At the DFT-PBEsol level, Cs2PdCuCl6 (#139) shows an average DOS within approximately ±0.4 eV of the Fermi level of 0.220 states/eV per atom.